Simulation summary

PBEsol predicts that Cu3In2AlO6 (copper indium aluminum oxide) (#12) (biaxially strained by +1.5% in the (010) plane) has a longest In bond length in the first coordination shell of 2.203 Å and an out-of-plane strain ε⊥ for the (010) orientation of -1.332 %. PBE+D3(BJ) gives In2B4N3P3 (#38) (at 8 GPa) a longest In bond length in the first coordination shell of 2.221 Å and a (V − V0)/V0 of -15.27 %. r²SCAN gives In3GaP2As2 (#8) (uniaxial strain ε = -1% along [010]) a longest In bond length in the first coordination shell of 2.644 Å and a mean lateral strain ε_lat of 0.257 %. PBE gives InCu7O4 (indium copper oxide) (#10) (uniaxial strain ε = +3% along [001]) a longest In bond length in the first coordination shell of 2.515 Å and a mean lateral strain ε_lat of -1.510 %. PBEsol gives InSnO3Br (#47) (biaxially strained by +2.4% in the (001) plane) a longest In bond length in the first coordination shell of 1.999 Å and an out-of-plane strain ε⊥ for the (001) orientation of -0.627 %. PBEsol gives In2GaAlO6 (Cm) (-3% biaxial strain in the (001) plane) a longest In bond length in the first coordination shell of 2.413 Å and an out-of-plane strain ε⊥ for the (001) orientation of 1.717 %. PBE+D3(BJ) predicts that InBNSb (Cm) (at 0.5 GPa) has a longest In bond length in the first coordination shell of 2.379 Å and a (V − V0)/V0 of -1.694 %. r²SCAN gives InGa2AlSb4 (indium gallium aluminum antimonide) (#25) (uniaxial strain ε = -1.5% along [100]) a longest In bond length in the first coordination shell of 2.799 Å and a mean lateral strain ε_lat of 0.352 %. PBE predicts that Sc2InN3 (Immm) (-1.2% uniaxial strain along [100]) has a longest In bond length in the first coordination shell of 2.341 Å and a mean lateral strain ε_lat of 0.258 %. PBEsol predicts that In4Ga2P3As3 (#8) (biaxially strained by -1% in the (001) plane) has a longest In bond length in the first coordination shell of 2.612 Å and an out-of-plane strain ε⊥ for the (001) orientation of 0.690 %. PBE gives Sc2In3Al3N8 (scandium indium aluminum nitride) (#35) a longest In bond length in the first coordination shell of 2.185 Å. r²SCAN predicts that Sc5InN6 (scandium indium nitride) (#65) (biaxially strained by +2% in the (100) plane) has a longest In bond length in the first coordination shell of 2.393 Å and an out-of-plane strain ε⊥ for the (100) orientation of -1.190 %.